Computed values

At the HISS level, vanadium (V, which isn't a vacancy) on Si's site in beta-Si3N4 (space group P63/m) (net spin 0 μB at charge +1 and 1 μB at charge 0) (remark: such values missed their lab check) shows a structural relaxation energy of the q = +1 state from the atomic positions of the q = 0 state of 0.78 eV, a Huang–Rhys factor in charge state +1, starting from the geometry of charge state 0 of 8.0, an accepting-mode phonon energy ħΩ for charge state +1, along the +1/0 configuration coordinate of 89 meV, a structural relaxation energy of the q = 0 state from the atomic positions of the q = +1 state of 0.80 eV, a Huang–Rhys factor in charge state 0, starting from the geometry of charge state +1 of 8.3 and an accepting-mode phonon energy ħΩ for charge state 0, along the +1/0 configuration coordinate of 89 meV.

According to DFT-HSE06, Zn on a lattice site in diamond cubic Si (space group Fd-3m) (spin magnetic moments of 2 and 1 μB in charge states 0 and -1, respectively) (remark: the spin is unsure; from an extrapolated curve; such values missed their lab check) has a structural relaxation energy of the q = 0 state from the atomic positions of the q = -1 state of 0.10 eV and a Huang–Rhys factor in charge state 0, starting from the geometry of charge state -1 of 5.4.

According to DFT-HSE06, interstitial H in HfO2 (space group Pca21) (net spin 0 μB at charge +1 and 1 μB at charge 0) (remark: one charge is never the lowest (negative U); such values missed their lab check) has a structural relaxation energy of the q = +1 state from the atomic positions of the q = 0 state of 1.60 eV, a Huang–Rhys factor in charge state +1, starting from the geometry of charge state 0 of 37, an accepting-mode phonon energy ħΩ for charge state +1, along the +1/0 configuration coordinate of 39 meV, an accepting-mode phonon energy ħΩ for charge state 0, along the +1/0 configuration coordinate of 38 meV and a free-to-bound emission linewidth at 0 K (hole capture in charge state 0) of 0.69 eV.

At the DD-r2SCAN level, a vacancy on the In sublattice in ZB InP (spin magnetic moments of 2 and 1 μB in charge states -1 and -2, respectively) (remark: the same atoms are lower as another defect; the spin is unsure; from an extrapolated curve; such values missed their lab check) shows a structural relaxation energy of the q = -1 state from the atomic positions of the q = -2 state of 0.25 eV and a Huang–Rhys factor in charge state -1, starting from the geometry of charge state -2 of 20.

According to DD-r2SCAN, a vacancy on the Ge sublattice adjacent to F at an interstitial site in zincblende SiGe (space group F-43m) (ordered-alloy cell, N↑ − N↓ equivalent to 2 μB with defect charge -1 and 1 μB with defect charge -2) (remark: the spin is unsure; such values missed their lab check) has a structural relaxation energy of the q = -1 state from the atomic positions of the q = -2 state of 0.15 eV, a Huang–Rhys factor in charge state -1, starting from the geometry of charge state -2 of 15, an accepting-mode phonon energy ħΩ for charge state -1, along the -1/-2 configuration coordinate of 10 meV, a structural relaxation energy of the q = -2 state from the atomic positions of the q = -1 state of 0.17 eV, a Huang–Rhys factor in charge state -2, starting from the geometry of charge state -1 of 13 and an accepting-mode phonon energy ħΩ for charge state -2, along the -1/-2 configuration coordinate of 12 meV.

At the HISS level, a Ni atom occupying a Si lattice site in 4H-SiC (space group P63mc) (at a hexagonal (h) Si lattice site, total spin moment 3 μB in the -1 charge state and 2 μB in the -2 charge state) (remark: such values missed their lab check) shows a structural relaxation energy of the q = -1 state from the atomic positions of the q = -2 state of 0.33 eV, a Huang–Rhys factor in charge state -1, starting from the geometry of charge state -2 of 4.3, an accepting-mode phonon energy ħΩ for charge state -1, along the -1/-2 configuration coordinate of 69 meV, a structural relaxation energy of the q = -2 state from the atomic positions of the q = -1 state of 0.34 eV, a Huang–Rhys factor in charge state -2, starting from the geometry of charge state -1 of 4.3 and an accepting-mode phonon energy ħΩ for charge state -2, along the -1/-2 configuration coordinate of 70 meV.

At the DFT-HSE06 level, a Zn atom occupying a Si lattice site in alpha-quartz SiO2 (spin magnetic moments of 0 and 1 μB in charge states 0 and -1, respectively) (remark: a lower electronic state was found; such values missed their lab check) shows a structural relaxation energy of the q = 0 state from the atomic positions of the q = -1 state of 1.76 eV and a structural relaxation energy of the q = -1 state from the atomic positions of the q = 0 state of 5.22 eV.

According to DFT-r2SCAN, a Ru atom occupying an Al lattice site in corundum (Al2O3) (spin magnetic moments of 1 and 2 μB in charge states -2 and -3, respectively, metastable in charge state -2) (remark: one charge is never the lowest (negative U); from an extrapolated curve; such values missed their lab check) has a structural relaxation energy of the q = -3 state from the atomic positions of the q = -2 state of 1.84 eV and a Huang–Rhys factor in charge state -3, starting from the geometry of charge state -2 of 53.

According to DD-r2SCAN, a C atom occupying a N lattice site in wurtzite AlN (spin magnetic moments of 1 and 0 μB in charge states 0 and -1, respectively) (remark: this level is far from its measurements; such values missed their lab check) has a structural relaxation energy of the q = 0 state from the atomic positions of the q = -1 state of 0.81 eV, a Huang–Rhys factor in charge state 0, starting from the geometry of charge state -1 of 12, an accepting-mode phonon energy ħΩ for charge state 0, along the 0/-1 configuration coordinate of 62 meV, a structural relaxation energy of the q = -1 state from the atomic positions of the q = 0 state of 0.87 eV, a Huang–Rhys factor in charge state -1, starting from the geometry of charge state 0 of 12 and an accepting-mode phonon energy ħΩ for charge state -1, along the 0/-1 configuration coordinate of 67 meV.

At the DD-r2SCAN level, a vacancy on the Ga sublattice adjacent to H at an interstitial site in indium gallium zinc oxide (InGaZnO4) (space group P2/m) (cation-ordered cell, M = 0 μB at charge 0, M = 1 μB at charge -1, metastable structure in charge state 0) (remark: one charge is never the lowest (negative U); a lower electronic state was found; such values missed their lab check) shows a structural relaxation energy of the q = 0 state from the atomic positions of the q = -1 state of 0.79 eV, a Huang–Rhys factor in charge state 0, starting from the geometry of charge state -1 of 25, an accepting-mode phonon energy ħΩ for charge state 0, along the 0/-1 configuration coordinate of 25 meV, a structural relaxation energy of the q = -1 state from the atomic positions of the q = 0 state of 0.92 eV, a Huang–Rhys factor in charge state -1, starting from the geometry of charge state 0 of 31 and an accepting-mode phonon energy ħΩ for charge state -1, along the 0/-1 configuration coordinate of 24 meV.

At the DFT-r2SCAN level, a P atom occupying an O lattice site in bixbyite In2O3 (space group Ia-3) (spin magnetic moments of 1 and 0 μB in charge states +4 and +3, respectively) (remark: it has rearranged away from the named sites; one charge is never the lowest (negative U); such values missed their lab check) shows a structural relaxation energy of the q = +4 state from the atomic positions of the q = +3 state of 0.79 eV, a Huang–Rhys factor in charge state +4, starting from the geometry of charge state +3 of 40, an accepting-mode phonon energy ħΩ for charge state +4, along the +4/+3 configuration coordinate of 16 meV, a structural relaxation energy of the q = +3 state from the atomic positions of the q = +4 state of 0.64 eV, a Huang–Rhys factor in charge state +3, starting from the geometry of charge state +4 of 29 and an accepting-mode phonon energy ħΩ for charge state +3, along the +4/+3 configuration coordinate of 16 meV.

At the DFT-HSE06 level, Ni at an interstitial site in zincblende GaAs (space group F-43m) (spin magnetic moments of 1 and 0 μB in charge states +1 and 0, respectively, metastable in charge state 0) (remark: such values missed their lab check) shows a structural relaxation energy of the q = +1 state from the atomic positions of the q = 0 state of 0.23 eV and a structural relaxation energy of the q = 0 state from the atomic positions of the q = +1 state of 0.61 eV.

At the DFT-r2SCAN level, a Ge atom occupying a Zr lattice site in m-ZrO2 (spin magnetic moments of 0 and 1 μB in charge states 0 and -1, respectively) (remark: one charge is never the lowest (negative U); such values missed their lab check) shows a structural relaxation energy of the q = 0 state from the atomic positions of the q = -1 state of 1.74 eV, a Huang–Rhys factor in charge state 0, starting from the geometry of charge state -1 of 43, an accepting-mode phonon energy ħΩ for charge state 0, along the 0/-1 configuration coordinate of 37 meV and an accepting-mode phonon energy ħΩ for charge state -1, along the 0/-1 configuration coordinate of 27 meV.

According to DFT-HSE06, a Li atom occupying a Ga lattice site adjacent to a vacancy on the N sublattice in α-GaN (spin magnetic moments of 0 and 1 μB in charge states +1 and 0, respectively) (remark: one charge is never the lowest (negative U); such values missed their lab check) has a structural relaxation energy of the q = +1 state from the atomic positions of the q = 0 state of 0.94 eV, a Huang–Rhys factor in charge state +1, starting from the geometry of charge state 0 of 42, an accepting-mode phonon energy ħΩ for charge state +1, along the +1/0 configuration coordinate of 20 meV, a structural relaxation energy of the q = 0 state from the atomic positions of the q = +1 state of 1.05 eV, a Huang–Rhys factor in charge state 0, starting from the geometry of charge state +1 of 42 and an accepting-mode phonon energy ħΩ for charge state 0, along the +1/0 configuration coordinate of 22 meV.

At the DD-r2SCAN level, Cr on a lattice site in diamond-cubic Ge (spin magnetic moments of 2 and 3 μB in charge states 0 and -1, respectively) (remark: may be a broken-symmetry spin state; such values missed their lab check) shows a structural relaxation energy of the q = 0 state from the atomic positions of the q = -1 state of 0.12 eV, a Huang–Rhys factor in charge state 0, starting from the geometry of charge state -1 of 12, an accepting-mode phonon energy ħΩ for charge state 0, along the 0/-1 configuration coordinate of 10 meV, a structural relaxation energy of the q = -1 state from the atomic positions of the q = 0 state of 0.08 eV, a Huang–Rhys factor in charge state -1, starting from the geometry of charge state 0 of 8.3 and an accepting-mode phonon energy ħΩ for charge state -1, along the 0/-1 configuration coordinate of 10 meV.

According to DFT-HSE06, Fe on Ga's site in β-Ga2O3 (space group C2/m) (on the Ga site with 6 O neighbours at a mean 2.00 Å, net spin 4 μB at charge +1 and 5 μB at charge 0) (remark: the spin is unsure; from an extrapolated curve; such values missed their lab check) has a structural relaxation energy of the q = +1 state from the atomic positions of the q = 0 state of 0.96 eV and a Huang–Rhys factor in charge state +1, starting from the geometry of charge state 0 of 21.

At the DFT-r2SCAN level, Pd on Zn's site in wurtzite ZnO (space group P63mc) (net spin 3 μB at charge +1 and 2 μB at charge 0) (remark: such values missed their lab check) shows a structural relaxation energy of the q = +1 state from the atomic positions of the q = 0 state of 0.59 eV, a Huang–Rhys factor in charge state +1, starting from the geometry of charge state 0 of 25, an accepting-mode phonon energy ħΩ for charge state +1, along the +1/0 configuration coordinate of 17 meV, a structural relaxation energy of the q = 0 state from the atomic positions of the q = +1 state of 0.66 eV, a Huang–Rhys factor in charge state 0, starting from the geometry of charge state +1 of 26 and an accepting-mode phonon energy ħΩ for charge state 0, along the +1/0 configuration coordinate of 19 meV.